Calculated properties

1. ordered Ga0.5Al0.5N (11-20) surface (space group #156), t_film = 9.4 Å: GGA-PBEsol IP 5.87 eV